DFT results

Within DFT (r2SCAN), In2Ga2Sb3P (Cmm2) (1 + 1 superlattice) is found to have an average distance between Ga and its 4 nearest neighbours of 2.614 angstrom.